First-principles data

crystal & space group & case & theory & remark & result \\
\hline
SnIrRuTi & I$\bar{4}$m2 & bismuth incorporated on the tin sublattice (BiSn), 1 out of 8 & r²SCAN+SOC & - & near-Fermi-level density of states (DOS, window half-width ≈ 0.4 eV) 0.341 states/eV per atom \\
Pb$_{2}$ZnPt$_{3}$ & Cmcm & - & HSE06 hybrid DFT & - & computed band gap E$_{g}$ 0.00 eV \\
MnFe3Co2 & Cmmm & (010) surface, 11.9 Å film & HSEsol & - & vacuum work function 4.52 eV \\
HfCaS$_{3}$(100) surface & Pnma & 3.5 Å thick & GW (G0W0 from r²SCAN) & - & computed band gap E$_{g}$ 2.24 eV \\
Al$_{2}$CuNi & R3m & - & GGA-PBEsol & - & incompressibility 125 GPa \\
RuAsO$_{4}$ & I4$_{1}$md & sulfur incorporated on the oxygen sublattice (SO) (next to 2 As and 1 Ru), 1 out of 16 & HISS & - & near-Fermi-level density of states (DOS, window half-width ≈ 0.4 eV) 0.169 states/eV per atom \\
FeSi-type TcSi & - & neutral silicon vacancy (VSi), supercell size: 32 atoms & GGA-PBEsol & - & near-Fermi-level density of states (DOS, window half-width ≈ 0.4 eV) 0.739 states/eV per atom \\
CoIr$_{2}$Zr & C2/m & - & optB88-vdW+SOC & - & computed band gap E$_{g}$ 0.00 eV \\
Sn$_{2}$Ti$_{2}$ZrSe$_{10}$ & C2/m & 2D sheet, layer number N = 1 & HSE06+D3(BJ) & doubtful: it includes the strain energy of another functional's geometry & heat of formation -0.81 eV atom⁻¹ \\
gamma-Y$_{2}$Si$_{2}$O$_{7}$ & - & - & HSE06 hybrid DFT & - & lattice parameter a 4.709 Å; unit cell dimension b 10.83 Å; unit-cell parameter c 5.592 Å; interaxial angle β in the conventional cell 96.12 deg \\
In2Ga4PAs5 & Cm & neutral As vacancy (site 5 of 5), 36-atom cell & HSE06 hybrid DFT & - & computed maximum bandgap in the neighbourhood of the Fermi energy 0.668 eV; computed HOMO-LUMO gap 0.000 eV \\
Ge$_{2}$SeTe & Pmc2$_{1}$ & 2D sheet, layer number N = 1 & rev-vdW-DF2 & - & cleavage energy E$_{cl}$ 0.43 J m-2 \\